DFT results

1. the reaction SiHBr* → SiBr* + H* on Mo(321): RPBE//rev-vdW-DF2 (remark: the path may rise further; only an estimate, as no saddle converged; the top lies below the separated reactants or products) activation energy from the adsorbed reactant 0.02 eV
2. elementary step CH3CH2CH2CH* + * → CH3CH2CH2C* + H* on Rh(211): rev-vdW-DF2 (remark: this method missed its lab check) activation energy from the adsorbed reactant 0.20 eV
3. reaction dmpd* → CH3C(CH2)CC(CH2)CH3* + H* on Ru(10-11), dmpd: 2,4-dimethylpentadienyl: RPBE//rev-vdW-DF2 activation energy from the adsorbed reactant 0.33 eV
4. elementary step CH3CH2C(O)CHCCC* + * → CH3CHC(O)CHCCC* + H* on Ir(211): optB88-vdW//rev-vdW-DF2 (remark: the same calculation in rev-vdW-DF2 missed its lab check) activation energy from the adsorbed reactant 0.82 eV